Simulation summary

Q: What does r²SCAN on r²SCAN+rVV10 geometries give for a surface O atom (bonded to 2 Sn, and to Al of the adsorbate; 0.7 Å below the adsorbate-free surface's top heavy atom) beside the adsorbed product of the step O-H* + AlMe3 → O-AlMe2* + CH4 on hydroxylated rutile SnO2(110) (OH_t 4.7 nm⁻², OH_br 4.7 nm⁻²) (θ = 0.78 nm⁻²) (remark: the product may have lower forms)?
A: The ground-state partial charge on O from Bader analysis is -1.40 e and the Bader charge of O with the core hole (hole charge included) is -0.85 e.

Q: What does r²SCAN give for an O atom (bonded to 2 In and 1 Zn; 3.05 Å from the defect) at interstitial H (charge +1; as a hydroxyl; nearest metals Zn at 2.4 Å, In at 2.5 Å, Zn at 2.7 Å, In at 2.7 Å and Ga at 3.0 Å) in a-In–Ga–Zn–O with cation ratio In:Ga:Zn = 2:1:3 (remark: not checked against measurements; a learned potential made the glass; includes a lasting rearrangement of the glass; without the cell's charged background, about 0.2 eV higher per unit of positive charge; with the core hole its sign may differ)?
A: The initial-state O 1s core-level shift (CLS) from the mean O binding energy in the defect-free film is -0.31 eV and the initial-state O 1s core-level shift (CLS) from the same atom's binding energy in the pristine structure is 0.04 eV.

Q: What does r²SCAN give for He migration by the interstitial mechanism in HfSiO4 (I41/amd) (path: the lowest for long-range travel along one line, charge 0) (remark: not checked against measurements)?
A: The migration barrier is 0.06 eV, the migration volume (positive if pressure raises the barrier) is 0.2 Å³, the dE_m/dε for in-plane biaxial strain, (001) plane (ε > 0 in tension) is -10 meV/% and the strain coefficient of the migration energy under uniaxial tension along [100] is -5 meV/%.

Q: What does LAK ΔSCF on r²SCAN geometries give for the nearest metal to an H on metal at an O vacancy holding two H (charge 0) in a-In–Ga–Zn–O with cation ratio In:Ga:Zn = 3:1:1 (remark: not checked against measurements; a learned potential made the glass; some sites aren't minima in HSE06)?
A: The average In 3d binding energy shift for 6 sites occupied by In, with respect to the In average in the defect-free film is 0.11 eV, the min. ΔBE(In 3d) (6 In sites, vs. mean In BE of the defect-free film) is -0.51 eV, the highest indium 3d binding-energy shift among the 6 sites occupied by indium, with that element's mean in the defect-free film taken as zero is 0.53 eV and the 1σ width of the In 3d core-level shift (CLS) distribution for the 6 sites where that species is In is 0.39 eV.

Q: What does GGA-PBEsol give for Mg/Si co-doped rocksalt Al0.67Sc0.33N with 4.17% Mg and 4.17% Si on the cation sites (cell and ions relaxed to zero stress, single Al28Sc16Si2Mg2N48 SQS cell) (remark: not checked against measurements)?
A: The a-axis lattice constant is 4.215 Å.

Task: estimate the r²SCAN on r²SCAN+rVV10 geometries result for a surface O atom (bonded to Hf, and to Si of the adsorbate; accepting an H bond from O; 1.2 Å below the adsorbate-free surface's top heavy atom) beside intact adsorbed SiCl2 on non-crystalline HfO2 carrying 6.7 OH per nm² of surface (θ = 0.84 nm⁻²) (remark: one small patch, and a learned potential made the glass; a bond of the surface opens).
Answer: ground-state partial charge on O from Bader analysis -1.48 e and Bader charge of O with the core hole (hole charge included) -0.88 e

Task: estimate the transition-state theory on HSE06-D3(BJ)//r²SCAN+rVV10 result for the reaction O-GaMe2* + N2O → O-GaMe(OMe)* + N2 (oxidant's insertion; following O-H* + GaMe3 → O-GaMe2* + CH4; the grafted Ga is bonded to one O and one OH of the surface) on α-cristobalite SiO2(101) with 4.9 single silanols per nm² (1.63 nm² cell) (remark: not checked against measurements).
Answer: lg(k/s⁻¹) for passage over the barrier from the adsorbed state at 300 °C -7.3 and lg(k/s⁻¹) for passage over the barrier from the adsorbed state at 400 °C -4.4

Q: What does LAK on r²SCAN geometries give for a Zn atom (bonded to 4 O; 2.95 Å from the defect) at an O vacancy (charge +2; the missing O was bonded to 1 Ga and 2 Zn; nearest metals Zn at 2.1 Å, Zn at 2.1 Å, Ga at 2.5 Å, Zn at 2.9 Å and Zn at 3.3 Å) in a-GaZnO (Ga:Zn = 1:2) (remark: such values missed their lab check; a learned potential made the glass; includes a lasting rearrangement of the glass)?
A: The electric quadrupole interaction constant C_Q(⁶⁷Zn) is 21.0 MHz.

Q: What does ωB97M-V/C-PCM//B3LYP-D4 give for the aqueous cleavage of the Si-O bond of Si-OH at a corner of the cage Si4O6, whose other corners bear H (a cluster model of SiO2) by HF2⁻ (3 further explicit waters, etchant at 1 mol/L, associative path) (remark: this method missed its lab check)?
A: The Gibbs energy of activation at 25 °C taken as the largest increase from the reactants or any preceding minimum is 37.7 kJ/mol and the decadic logarithm of the Eyring–Polanyi rate per bond in s⁻¹ at 25 °C with etchant at 1 mol dm⁻³ is 6.2.

Q: What does LDA on r²SCAN+rVV10 geometries give for a Pca2_1 ZrO2 (001) slab in vacuum (6 cation layers) (polarization along the c axis, 1×2 cell, 2 added OH⁻ ions on the positive face and 2 added H⁺ ions on the negative face, 1 Y_Zr with 1 H_i in the 53 Å² cell, dopants in the outer cation layer of the positive polar surface) (remark: the same calculation in r2SCAN+rVV10 missed its lab check; includes a lasting rearrangement of the host)?
A: The segregation energy relative to the middle of the film (negative = favorable) is -0.817 eV per Y.

Q: What does r²SCAN give for rock salt AlN with Ga on 12.5% of the cation sites and Y on 12.5% of the cation sites (stress-free, one quasi-random Al36Ga6Y6N48 cell) (remark: the same calculation in r2SCAN+rVV10 missed its lab check)?
A: The ΔE relative to wurtzite is 434.3 meV per formula unit.

Task: estimate the optB88-vdW on rev-vdW-DF2 geometries result for an ordered monolayer of the phosphonic acid C4H11O3P (R-PO(OH)2 → RPO3H* + ½ H2, R = butyl) on bare Nb(110) (remark: not checked against measurements; a small difference, which magnifies errors).
Answer: ΔE_rxn per additional molecule for a coverage change from 3.72 to 4.34 nm⁻² (exothermic if negative) -3.4 eV and ΔE_rxn per additional molecule for a coverage change from 4.34 to 5.21 nm⁻² (exothermic if negative) -2.9 eV

Q: What does LDA give for Ho-substituted polar orthorhombic HfO2 with Ho on 6.25% of cation sites and 1.56% of the O sites vacant to compensate it (unstressed, one Hf30Ho2O63 special quasi-random structure, single-domain, long axis labelled 1, positive 3 along the polarization relative to the fluorite parent phase) (remark: not checked against measurements)?
A: The second-order elastic constant C44 is 90 GPa, the second-order elastic constant C55 is 89 GPa and the second-order elastic constant C66 is 128 GPa.

Q: What does r²SCAN ΔSCF on r²SCAN+rVV10 geometries give for an O atom (in C2H6GaO3; bonded to 2 O; accepting an H bond from O) of the adsorbed product of the step O-GaMe2* + O3 → O-GaMe(OOOMe)* (earlier: GaMe3 binds at O-H and loses Me as CH4) on hydroxylated β-Ga2O3(010), with 5.8 terminal OH and 5.8 bridging OH per nm² (coverage 0.73 per nm²) (remark: its lab check passed, but had no case like this; the product may have lower forms; less sure, as electrons probably drifted into a level that the hole pulls down)?
A: The O 1s BE (vs. E_vac of the adsorbate-free surface, one-point calibration to experiment) is 539.77 eV, the binding energy offset of the oxygen 1s photoemission peak from the substrate's own peak is 4.03 eV and the core-hole screening contribution to the O 1s BE shift relative to the substrate signal is 0.44 eV.

Q: What does r²SCAN on r²SCAN+rVV10 geometries give for hexagonal 2H-MoS2 (P63/mmc) with S sites 2.08% occupied by Te (7.7×10²⁰ dopants/cm³) (layered bulk crystal, periodic neutral dopants, pristine r2SCAN+rVV10 cell, no SOC) (remark: not checked against measurements)?
A: The ΔE_VBM (doped minus undoped, host cores aligned) is 0.008 eV, the unfolded weight at the valence band edge Ev is 99 %, the Te share of the VB edge is 0.6 %, the ΔEC on doping (host-core aligned) is -0.025 eV, the unfolded weight at the conduction band edge Ec is 98 % and the Te contribution to the conduction band minimum is 2.1 %.

Task: estimate the rev-vdW-DF2 result for an ordered monolayer of the sulfonic acid C6H6O3S (R-SO3H → RSO3* + H*, R = phenyl, H* on a surface anion) on clean GaN(10-10) surface (grafting density 3.04 molecules/nm², 1 per simulation cell).
Answer: average number of bonds formed with the substrate 2 per molecule and average O–Ga bond length (molecule–surface) 2.00 Å

Task: estimate the harmonic transition-state theory on optB88-vdW//rev-vdW-DF2 result for the reaction H2* → 2 H* on Ru/Si-terminated CsCl-type RuSi(110) precovered with 8.2 Cl per nm² (simulation cell of 0.97 nm² in the surface plane) (remark: the same calculation in rev-vdW-DF2 missed its lab check on clean surfaces' barriers; the layer rearranges into a higher form than its reference, and a lower one may exist; the layer has a lower arrangement that the search missed; the surface itself rearranges; the search may have missed a lower arrangement of the layer).
Answer: log10 of the forward rate constant in s⁻¹ at 200 °C 3.8, log10 of the forward rate constant in s⁻¹ at 300 °C 5.4 and log10 of the forward rate constant in s⁻¹ at 400 °C 6.5

Task: estimate the rev-vdW-DF2 result for the elementary step CH3OH* → CH3O* + H* at the Hf/N-terminated (100) surface of HfN (remark: this method missed its lab check).
Answer: intrinsic activation energy of the surface step, from the adsorbed reactant 0.35 eV and transition-state energy referenced to the vapour-phase reactant -0.55 eV

Q: What does HSE06 ΔSCF give for a Ga atom (bonded to 3 N at 1.87 Å; 2.4 Å from the defect's centre; 4.3 Å into the Al0.25Ga0.75N from the interface at the Ga face (0001) of GaN) at an N vacancy (charge +3; 3.5 Å into the Al0.25Ga0.75N from the interface at the Ga face (0001) of GaN) in a stack of pseudomorphic Al0.25Ga0.75N on GaN(0001) (remark: atoms' shifts narrowly missed their lab check; one small model of the interface; the alloy is an ordered stand-in)?
A: The Ga 2p core-level shift relative to the same atom in the defect-free structure is 1.91 eV.

Task: estimate the r²SCAN+rVV10 result for the reaction O-H* + MgCp2 → O-Mg(C5H5)* + CpH (first ligand exchange) on hydroxylated (001) surface of anatase TiO2, bearing 4.7 terminal OH groups per square nanometre (1.28 nm² slab cell) (remark: a structure isn't fully relaxed; charge probably enters the slab's conduction band, so it's sensitive to the k-mesh and method).
Answer: ZPE shift of the forward reaction barrier, from the adsorbed state -0.09 eV

Task: estimate the HSE06 ΔSCF on r²SCAN geometries result for the Si_{Y}-Al_{Y} associate in bixbyite yttria (charge +1, on the Y site with 6 O at 2.28 Å and the Y site with 6 O at 2.25 to 2.33 Å, atom: Si with 4 O at 1.66 to 1.69 Å, part of the defect) (remark: such values missed their lab check; the frozen core may make Si's shifts 10 to 20% too large).
Answer: Si 2p core-level shift with respect to Si_Y in the +1 charge state -0.19 eV

Q: What does r²SCAN+rVV10 give for wurtzite AlN with Ca on 16.7% of the cation sites and Ti on 16.7% of the cation sites ((0001) film at +2% biaxial strain, one quasi-random Al32Ca8Ti8N48 cell, lowest unconstrained path found for polarization reversal in 48 formula units) (remark: not checked against measurements)?
A: The ΔEsw (switching barrier) is 43.5 meV per formula unit.

Q: What does spin-polarized r²SCAN+rVV10 on geometries relaxed without spin give for a short-circuited TaN(111)/Hf0.5Zr0.5O2(001)/TaN(111) capacitor with a polar Pca2_1 film and Ta-terminated electrodes (8 cation planes thick, ordered alloy, rock-salt TaN strained to fit the film, abrupt single-domain model, polarization counted from cubic fluorite, with 1/2 O removed and 1/2 N added for each outermost cation at its top interface, at the bottom electrode) (remark: the same calculation in r2SCAN+rVV10 missed its lab check; an electrode reconstructed; a band edge is near the Fermi level in r2SCAN+rVV10, so carriers may spill into the film; electrons in the film probably pin an interface's barrier; includes any change in the interface's bonding)?
A: The electron barrier change ΔΦn upon polarization switching (away from the electrode minus toward it) is -0.94 eV.

Q: What does r²SCAN+rVV10 on rescaled rev-vdW-DF2 geometries give for chlorine diffusion from below toward the Ru(0001) surface (Cl at 1.7 atoms/nm², initial state the most stable site 2.15–4.3 Å beneath the surface, final state the most stable surface site) (remark: not checked against measurements; metastable, as a structure with a displaced host atom lies over 1 eV lower; the saddle leads to a state with a displaced host atom; not the effective barrier, as the route passes a lower minimum that would trap the atom)?
A: The ETS − EIS without zero-point energy is 0.13 eV.

Q: What does PBEsol on rescaled r²SCAN geometries give for one additional S atom incorporated in an amorphous Ti35Al15N50 matrix (mean over sampled cells, zero-point vibrations neglected) (remark: not checked against measurements; the glass itself settled at a saddle, which makes this unsure; an unconverged hop may be higher; one hop may have a higher saddle; for H in metallic glasses such barriers are mostly above the measured ones; a learned potential made the glass)?
A: The permeability activation energy EΦ per atom referenced to ³S2(g) is 1.50 eV.

Q: What does ωB97M-V/C-PCM//B3LYP-D4 give for the aqueous cleavage of the Si-N bond of Si(OSi(OH)3)(OH)2-NHSiH3 (a cluster model of nitride with silica on it) by HF with HCl (associative reaction path, 1 M etchant as a preformed complex, 3 added explicit waters) (remark: this method missed its lab check)?
A: The reactant-complex free energy at 25 °C, referenced to the free reactants is -9.2 kJ/mol, the first transition-state free energy with respect to infinitely separated reactants (silicon–fluorine bond formation and hydrogen transfer, 25 °C) is 5.9 kJ/mol, the G_rel of the intermediate (adduct, 25 °C, separated reactants as reference) is -35.7 kJ/mol, the Gibbs energy at 25 °C of the second transition state, where the silicon–nitrogen bond breaks, referenced to infinitely separated reactants is -13.0 kJ/mol and the G(product complex) − G(separated reactants) at 25 °C is -85.6 kJ/mol.

Q: What does r²SCAN-D4//ωB97X-D3(BJ) give for the gas-phase dissociation Pt(OH)(dmap) → Pt(OH) + dmap (dmap: 1-dimethylamino-2-propoxo) (remark: not checked against measurements)?
A: The dissociation energy at 0 K is 3.96 eV.

Q: What does HSE give for monoclinic P21/c Hf0.5Zr0.5O2 co-doped with Y (9.38%) and V (9.38%) on the cation sublattice (cell and ions relaxed to zero stress, single Hf13Zr13Y3V3O64 SQS cell) (remark: not checked against measurements)?
A: The calculated electronic band gap (counting any defect levels) is 3.65 eV.

Task: estimate the HSE06 on r²SCAN geometries result for a Zn atom (bonded to 4 O; 3.99 Å from the defect) at an O vacancy (charge 0; the missing O was bonded to 4 In; nearest metals In at 1.4 Å, In at 2.0 Å, In at 2.4 Å, In at 2.8 Å and Zn at 3.7 Å) in a-InZnO (In:Zn = 2:1) (remark: such values missed their lab check; a learned potential made the glass).
Answer: electric quadrupole interaction constant C_Q(⁶⁷Zn) -23.2 MHz

Q: What does rev-vdW-DF2 give for TiBr4 adsorbed on Al-terminated γ-TiAl(110) precovered with 7.3 Br per nm² (simulation cell of 1.37 nm² in the surface plane) (remark: this method missed its lab check on clean surfaces; the surface itself rearranges; an adsorbed state may be short-lived; the layer has a lower arrangement that the search missed; may include a further rebuilding of the surface)?
A: The adsorption energy E_ads (negative = bound) is -0.57 eV.

Q: What does optB88-vdW//rev-vdW-DF2 give for an adlayer of MeCp on Rh(100) (1.82 nm² cell) (remark: not checked against measurements; a forced packing, past saturation)?
A: The mean energy of formation per adsorbate from CH4(g) and H2(g) at 3.3 per nm² is 4.57 eV.

Q: What does harmonic transition-state theory on RPBE//rev-vdW-DF2 give for the reaction Si3H8* → SiH3SiH2* + SiH3* on Si-terminated IrSi(011) (axes b < a < c) precovered with 4.4 PF3 per nm² (simulation cell of 1.57 nm² in the surface plane) (remark: further bonds break past the saddle; the reactant is unbound in this method, so this means little)?
A: The log10 of the forward rate constant in s⁻¹ at 200 °C is -22.7, the log10 of the forward rate constant in s⁻¹ at 300 °C is -17.0 and the log10 of the forward rate constant in s⁻¹ at 400 °C is -12.9.